Simulation summary

At the LAK + Landauer transport level, Ru at the Σ3 (112)[1-10] symmetric tilt grain boundary (coherent twin) in bcc W (substituting for W, 2.71 solute atoms per nm²) (remark: the same calculation in r2SCAN missed its lab check on pure metals' clean boundaries; the functionals differ widely on the added resistance; may not be converged) shows a specific resistance added to the clean boundary's of 0.18 fΩ m², a specific resistance of 1.28 fΩ m², a mean electron reflection probability of 48.4 % and a Landauer conductance per area of 0.3776 ×10¹⁵ S/m².
According to PBEsol + Landauer transport, Co substituting for Si at the (011) twin boundary in MnP-type NiSi (1.51 solute atoms per nm²) (remark: the same calculation in r2SCAN missed its lab check on pure metals' clean boundaries; the solute hardly binds there; the solute's site lies off the boundary plane; what a magnetic solute adds depends strongly on the functional; may not be converged) has a specific resistance added to the clean boundary's of 0.5 fΩ m², a specific resistance of 2.28 fΩ m², a mean electron reflection probability of 56.5 % and a Landauer conductance per area of 0.2480 ×10¹⁵ S/m².
According to PBEsol + Landauer transport, oxygen interstitial in an asymmetric Σ27 CSL boundary of fcc iridium, misorientation angle 35.4°, boundary planes (1 -4 1)/(-11 -4 5) (site at rank 40 of 123 in descending stability according to a machine-learned interatomic potential, solute atoms per area 1.06 nm⁻²) (remark: the same calculation in r2SCAN missed its lab check on pure metals' clean boundaries; the solute changed the boundary's structure) has a specific resistance added to the clean boundary's of 0.029 fΩ m², a specific resistance of 0.640 fΩ m², a mean electron reflection probability (incident from the (1 -4 1) grain) of 57.1 %, a mean electron reflection probability (incident from the (-11 -4 5) grain) of 56.4 % and a Landauer conductance per area of 0.8872 ×10¹⁵ S/m².
According to r²SCAN + Landauer transport, Ru substituted for Ti at the (131) twin boundary in TiSi<sub>2</sub> (C54 structure) (areal solute density 1.37 atoms/nm², lattice parameters ordered a < b < c) (remark: this method missed its lab check on pure metals' clean boundaries; may not be converged) has a specific resistance added to the clean boundary's of 0 fΩ m², a specific resistance of 1.94 fΩ m², a mean electron reflection probability of 54.7 % and a Landauer conductance per area of 0.2825 ×10¹⁵ S/m².
At the r²SCAN + Landauer transport level, magnesium at a coherent Σ3 (111)[1-10] twin boundary in face-centered cubic aluminum (replacing Al, 2.89 solute atoms per nm²) (remark: this method missed its lab check on pure metals' clean boundaries; the solute hardly binds there; the solute's site lies off the boundary plane; may not be converged) shows a specific resistance added to the clean boundary's of 0.018 fΩ m², a specific resistance of 0.154 fΩ m², a mean electron reflection probability of 17.7 % and a Landauer conductance per area of 1.150 ×10¹⁵ S/m².
According to r²SCAN + Landauer transport, Mg solute at the Σ19(331)[1-10] STGB in fcc Cu (replacing Cu, 3.59 solute atoms per nm²) (remark: this method missed its lab check on pure metals' clean boundaries; may not be converged) has a specific resistance added to the clean boundary's of -0.021 fΩ m², a specific resistance of 0.234 fΩ m², a mean electron reflection probability of 21.3 % and a Landauer conductance per area of 0.9106 ×10¹⁵ S/m².
At the PBEsol + Landauer transport level, the Σ5 (310) symmetric tilt grain boundary about the [001] axis in L12 Al<sub>3</sub>Sc, with Zn substituting for Al (0.95 solute atoms/nm²) (remark: the same calculation in r2SCAN missed its lab check on pure metals' clean boundaries; may not be converged) shows a specific resistance added to the clean boundary's of 0.010 fΩ m², a specific resistance of 1.76 fΩ m², a mean electron reflection probability of 50.6 % and a Landauer conductance per area of 0.2870 ×10¹⁵ S/m².
According to r²SCAN + Landauer transport, substitutional Ti on the Ni site at the Σ7(321)[-111] symmetric tilt grain boundary in CsCl-type NiAl (3.26 solute atoms/nm²) (remark: this method missed its lab check on pure metals' clean boundaries; may not be converged) has a specific resistance added to the clean boundary's of 0.322 fΩ m², a specific resistance of 1.06 fΩ m², a mean electron reflection probability of 52.6 % and a Landauer conductance per area of 0.4959 ×10¹⁵ S/m².
According to LAK + Landauer transport, the fcc Rh Σ7(321)[-111] symmetric tilt GB with Sn solute (replacing Rh, 3.7 solute atoms per nm²) (remark: the same calculation in r2SCAN missed its lab check on pure metals' clean boundaries; may not be converged) has a specific resistance added to the clean boundary's of 0.112 fΩ m², a specific resistance of 0.607 fΩ m², a mean electron reflection probability of 58.5 % and a Landauer conductance per area of 0.9647 ×10¹⁵ S/m².
According to LAK + Landauer transport, Mo substituting for Al at the Σ5 (310)[001] symmetric tilt grain boundary in θ-CuAl2 (1.1 solute atoms/nm²) (remark: the same calculation in r2SCAN missed its lab check on pure metals' clean boundaries; may include another fault beside the boundary; may not be converged) has a specific resistance added to the clean boundary's of 0.285 fΩ m², a specific resistance of 0.809 fΩ m², a mean electron reflection probability of 42.4 % and a Landauer conductance per area of 0.5242 ×10¹⁵ S/m².
At the PBEsol + Landauer transport level, Ni replacing Si at the Σ = 5 (310)[001] symmetrical tilt grain boundary in C1 (fluorite) CoSi<sub>2</sub> (1.12 solute atoms/nm²) (remark: the same calculation in r2SCAN missed its lab check on pure metals' clean boundaries; a lower structure may exist; may not be converged) shows a specific resistance added to the clean boundary's of -0.12 fΩ m², a specific resistance of 2.10 fΩ m², a mean electron reflection probability of 63.0 % and a Landauer conductance per area of 0.2994 ×10¹⁵ S/m².
At the LAK + Landauer transport level, interstitial F at the asymmetric 52.2° grain boundary (3 -4 0)/(2 -11 10) (Σ75) in bcc Mo (site ranked 117 of 129 from the most stable by a learned potential, 0.67 solute atoms per nm²) (remark: the same calculation in r2SCAN missed its lab check on pure metals' clean boundaries) shows a specific resistance added to the clean boundary's of 0.045 fΩ m², a specific resistance of 1.04 fΩ m², a mean electron reflection probability (incident from the (3 -4 0) grain) of 54.6 %, a mean electron reflection probability (incident from the (2 -11 10) grain) of 53.9 % and a Landauer conductance per area of 0.5198 ×10¹⁵ S/m².
According to PBEsol + Landauer transport, substitutional Co on the Al site at the Σ7(321)[-111] symmetric tilt grain boundary in CsCl-type RuAl (3.0 solute atoms/nm²) (remark: the same calculation in r2SCAN missed its lab check on pure metals' clean boundaries; what a magnetic solute adds depends strongly on the functional; may not be converged) has a specific resistance added to the clean boundary's of 0 fΩ m², a specific resistance of 1.06 fΩ m², a mean electron reflection probability of 59.3 % and a Landauer conductance per area of 0.5571 ×10¹⁵ S/m².